Simulation summary

the study of a molecule's splitting in DFT (r2SCAN, on a path from the gas that only a learned potential relaxed) run on PuPt5(10-10) (P6/mmm) (remark: on the PuPt side of (10−10)) finished: DFT-r2SCAN reaction barrier for H2S dissociation starting from the free molecule and clean surface = 0.00 eV
r²SCAN run on zircon-type YAsO4 finished: E_f(V_O) at the surface = 2.15 eV
DD-RSH-CAM with spin-orbit coupling run on MgZn7Se8 (F-43m) finished: calculated electronic band gap = 3.02 eV
r²SCAN run on ThNi5 (P6/mmm) finished: density ρ = 10.60 g/cm3, ΔE vs. competing phases = -55 meV/atom, cohesive energy per atom = 5.23 eV per atom, density of states at the Fermi energy = 0.78 per eV per atom